- H6PtSr2(110) in Cmce, 10.2 Å film: rev-vdW-DF2 IP 4.17 eV
- BaInTaO5, (110) film, about 11 Å thick (on the ordered crystal's own axes), with Ca for the outermost Ba: PBEsol IP 6.38 eV
- YPdAs in P63mc, (11-20) surface, 4.3 Å film: PBEsol IP 4.42 eV
- HgMgSe2(010) in Cm, 8.6 Å film: HSE03 IP 6.29 eV
- PbSn2Te3(100) in Immm, 9.0 Å film: HSE06 IP 4.75 eV
- Cs2GeCl5Br in I4mm, (100) surface, 3.7 Å film: PBEsol IP 6.54 eV
- AlMg2NaSe4(100) in I-42m, 15.7 Å film: r2SCAN+rVV10 IP 5.86 eV
- Cs2I6Th(10-10) in P-3m1, 21.7 Å film: SOGGA IP 5.57 eV
- BaO8Ru2(110) in C2/m, 9.4 Å film: HSE06 IP 7.13 eV
- RbNaMgO2 in C2/c, (001) surface, 6.9 Å film: r2SCAN+D3(BJ) IP 3.72 eV
- AlTe, 2D sheet: r2SCAN IP 5.26 eV
- Na2AgCl3 in I4/mmm, (100) surface, 7.8 Å film: PBEsol IP 5.09 eV